Calculated properties

Calculations on Ta₄C₃N (#221) with r2SCAN meta-GGA yield a modulus of rigidity of 213 GPa and a Young's modulus E of 530 GPa.
With r2SCAN meta-GGA, we obtain for Gd₂O₂(SeO₄) (#15) a wavenumber of the lowest optical phonon at the Γ point of 78 1/cm.
Calculations on a (112̄0)-oriented VS surface (#194) with r2SCAN meta-GGA yield a ΔE_N* (r2SCAN) of -0.08 eV.
Calculations on Tl₂Ba₅Mn₅(SO₄)₁₂ (#1) with r2SCAN+U (remark: the magnetic order is undecided) yield a maximum atomic magnetic moment μ_max of 4.30 μB, a saturation magnetisation μ_0M_s of 0.06 T and an energy advantage of parallel spin alignment over the best alternative arrangement of 0.0 meV per magnetic atom.
Calculations on Zr₂₄RuW₇N₄₈ (#8) with r2SCAN meta-GGA yield an E_form of -1.33 eV/atom.
With r2SCAN+U+rVV10, we obtain for layered perovskite K₂La₂Ti₃O₁₀ a net magnetization of 0.00 μB/atom.
Calculations on Cs5C6 (C2221) with HSE06 hybrid DFT yield a calculated energy gap of 0.00 eV.
With r2SCAN meta-GGA, we obtain for NaCa₃SiS₃ (#217) a V/N of 23.4 Å3/atom.